Simulation summary

* chromium sulfide chloride (Pmmn), atomically thin sheet, thickness of 2 layers: vdW-DF IP 6.45 eV
* HgCaI2 (R-3m), (11-20) surface plane, 11.0-Å-thick slab: N12 IP 5.50 eV
* SiBiTe3, atomically thin sheet: v2-sregTM IP 5.51 eV
* B-tantalum pentoxide, (001) surface plane, 10.7-Å-thick slab: PBEsol IP 7.89 eV